DFT results

Compound & System & Functional & Remark & Result \\
\hline
reaction Rh(CH2CHCHCH2)(Cp)* → Rh(Cp)* + CH2CHCHCH2* on Rh(100) & - & harmonic transition-state theory on RPBE//rev-vdW-DF2 & it probably has a faster way to split & lg(k$_{rev}$/s⁻¹) at 300 °C, site-normalised, unit coverages -2.9; log10 of the reactive sticking probability at 300 °C 0.0 \\
reaction Ni(dmap)2* → Ni(CH3N(CH3)CH2C(CH3)O)(dmap)* + H* on Al-terminated Ni2Al3(10-11) & dmap: 1-dimethylamino-2-propoxide & harmonic transition-state theory on RPBE//rev-vdW-DF2 & a bond is so stretched that an adsorbate may be little more than its pieces & lg(k$_{rev}$/s⁻¹) at 300 °C, site-normalised, unit coverages 5.0 \\
reaction Ru(chd)(CO)* → Ru(chd)* + CO* on Ru/Si-terminated CsCl-type RuSi(110) precovered with 14.4 Si per nm² & 0.97 nm² cell, chd: 1,3-cyclohexadiene & harmonic transition-state theory on RPBE//rev-vdW-DF2 & the surface itself rearranges; an adsorbed state may be short-lived; the saddle has no imaginary mode on a rigid slab & lg(k$_{rev}$/s⁻¹) at 300 °C, site-normalised, unit coverages 4.9 \\
the reaction Al(N(CH3)2)(Cp)* → Al(N(CH3)2)* + (Cp)* on Al-terminated NiAl(100) & - & harmonic transition-state theory on RPBE//rev-vdW-DF2 & the saddle is mainly another motion than the bond's breaking & lg(k$_{rev}$/s⁻¹) at 300 °C, site-normalised, unit coverages 0.5 \\
HCOOH* decomposition into HCO* and OH* on the Ir(211) surface carrying 1.6 acac groups per nm² & 1.82 nm² cell, acac: acetylacetonate & harmonic transition-state theory on r2SCAN+rVV10//rev-vdW-DF2 & the same calculation in rev-vdW-DF2 missed its lab check on clean surfaces' barriers; the layer has a lower arrangement that the search missed; counts from the reactant's rearranged layer; the top may be too high, as its layer is in a higher form than the reactant's; the search may have missed a lower arrangement of the layer & lg(k$_{rev}$/s⁻¹) at 300 °C, site-normalised, unit coverages -2.5 \\
SiH$_{3}$CH$_{3}$(ads) → CH$_{3}$(ads) + SiH$_{3}$(ads) on Mo$_{3}$Si(110) (Si termination, Br precoverage 7.4 nm⁻²) & simulation cell of 1.35 nm² in the surface plane & harmonic transition-state theory on optB88-vdW//rev-vdW-DF2 & the same calculation in rev-vdW-DF2 missed its lab check on clean surfaces' barriers; the layer rearranges into a higher form than its reference, and a lower one may exist; an adsorbed state may be short-lived & lg(k$_{rev}$/s⁻¹) at 300 °C, site-normalised, unit coverages 11.6 \\
reaction TiCp2* → Ti(cyclo[CCHCHCHCH])(Cp)* + H* on Si-terminated TiSi(210) (axes b < c < a) & - & harmonic transition-state theory on rev-vdW-DF2 & this method missed its lab check on barriers; an adsorbate's ring lies on the surface, and has nearly left its metal & lg(k$_{rev}$/s⁻¹) at 300 °C, site-normalised, unit coverages 5.2 \\
SiH$_{2}$Cl$_{2}$* → SiHCl$_{2}$* + H* step on Si-terminated CoSi$_{2}$(111) at a PF$_{3}$ precoverage of 1.8 nm⁻² & simulation cell of 1.12 nm² in the surface plane & harmonic transition-state theory on RPBE//rev-vdW-DF2 & - & lg(k$_{rev}$/s⁻¹) at 300 °C, site-normalised, unit coverages 2.4; base-10 logarithm of the reaction probability per incident gas molecule at 300 °C, if not blocked by the layer -10.8 \\
SiH$_{3}$Cl* dissociation to SiH$_{3}$* + Cl* on the Co/Si termination of CoSi(100), EtCp-precovered at 1.9 nm⁻² & simulation cell of 1.56 nm² in the surface plane & harmonic transition-state theory on r2SCAN+rVV10//rev-vdW-DF2 & the same calculation in rev-vdW-DF2 missed its lab check on clean surfaces' barriers; the slab's lower magnetic state isn't used & lg(k$_{rev}$/s⁻¹) at 300 °C, site-normalised, unit coverages 6.8; base-10 logarithm of the reaction probability per incident gas molecule at 300 °C, if not blocked by the layer 0.0 \\
reaction SiH3Cl* → SiH3* + Cl* on Si-terminated MnP-type RhSi(011) (axes b < a < c) precovered with 4.4 PF3 per nm² & simulation cell of 1.58 nm² in the surface plane & harmonic transition-state theory on r2SCAN+rVV10//rev-vdW-DF2 & the same calculation in rev-vdW-DF2 missed its lab check on clean surfaces' barriers & lg(k$_{rev}$/s⁻¹) at 300 °C, site-normalised, unit coverages -4.8; base-10 logarithm of the reaction probability per incident gas molecule at 300 °C, if not blocked by the layer -13.3 \\
Langmuir–Hinshelwood step NH$_{3}$* + F* → NH$_{2}$* + HF* on the (321) surface of Mo precovered with 10.8 F per nm² & simulation cell of 1.11 nm² in the surface plane & harmonic transition-state theory on r2SCAN+rVV10//rev-vdW-DF2 & the same calculation in rev-vdW-DF2 missed its lab check on clean surfaces' barriers & lg(k$_{rev}$/s⁻¹) at 300 °C, site-normalised, unit coverages 8.8 \\
reaction Al(C2H5)2(hfac)* → Al(C2H5)2* + hfac* on Al/Cu-terminated θ-CuAl2(101) & hfac: hexafluoroacetylacetonate & harmonic transition-state theory on rev-vdW-DF2 & this method missed its lab check on barriers; the surface itself rearranges; the path may rise further; only an estimate, as no saddle converged & lg(k$_{rev}$/s⁻¹) at 300 °C, site-normalised, unit coverages 8.8 \\
the reaction OH* → H* + O* on Al/Rh-terminated RhAl(110) precovered with 5.9 Al(CH3) per nm² & 1.01 nm² cell & harmonic transition-state theory on r2SCAN+rVV10//rev-vdW-DF2 & the same calculation in rev-vdW-DF2 missed its lab check on clean surfaces' barriers; an adsorbed state may be short-lived; the layer rearranges into a higher form than its reference, and a lower one may exist; only an estimate, as no saddle converged & lg(k$_{rev}$/s⁻¹) at 300 °C, site-normalised, unit coverages 9.7 \\
the reaction SiCl3I* → SiCl3* + I* on Ni/Si-terminated NiSi(010) (axes b < a < c) & - & harmonic transition-state theory on RPBE//rev-vdW-DF2 & - & lg(k$_{rev}$/s⁻¹) at 300 °C, site-normalised, unit coverages -1.3; log10 of the reactive sticking probability at 300 °C -11.6 \\
the reaction Mo(C6H6)2* → Mo(C6H6)* + C6H6* on Mo/Si-terminated tetragonal MoSi2(110) & - & harmonic transition-state theory on RPBE//rev-vdW-DF2 & DFT didn't follow the whole path & lg(k$_{rev}$/s⁻¹) at 300 °C, site-normalised, unit coverages -17.5; log10 of the reactive sticking probability at 300 °C -22.9 \\
surface reaction Mo(NH$_{3}$)P(ads) → MoP(ads) + NH$_{3}$(ads) on Mo/N-terminated β-Mo$_{2}$N(001) & - & harmonic transition-state theory on rev-vdW-DF2 & this method missed its lab check on barriers; the program warned about an electronic state & lg(k$_{rev}$/s⁻¹) at 300 °C, site-normalised, unit coverages 7.0 \\